* hafnium titanate (HfTiO₄) in #4, (100) surface plane, 9.9 Å thick: DFT-PBE electron affinity 4.88 eV
* SnPbSeTe in P4/nmm, (100) surface, 6.6 Å film: DFT-r2SCAN electron affinity 3.96 eV